Within r2SCAN+U, the (011̄2) surface of CoRuF₆ (space group R3̄) (a half-occupied layer of F termination above 2 F, CoRu, 2 F, 2 F and 2 F) is found to have a surface energy of 0.32 J/m². Within r2SCAN with HSE06 band edges, substitutional N on the O site in cristobalite-like BPO₄ is found to have a free-to-bound emission linewidth at 300 K (electron capture in charge state 0) of 0.95 eV. Within r2SCAN+rVV10, the (120) surface of Bi₂O₂(TeO₃) (space group Aem2) (Te termination above BiO, from the bulk band edges) is found to have an electron affinity of 2.78 eV. Within r2SCAN with HSE06 band edges, Cu vacancy in Y3CuGeSe7 (space group P63) is found to have a number of unpaired spins in charge state +1 of 0.00, a number of unpaired spins in charge state 0 of 1 and a number of unpaired spins in charge state -1 of 0.00.